transition-state theory on PBE0-D3(BJ) run on gas-phase reaction TaF4(NMe2) → TaHF4 + MeN=CH2 (remark: not checked against measurements; the saddle lies below the separated products) finished: log10 of the high-pressure rate constant in s⁻¹ (400 °C) = -1.7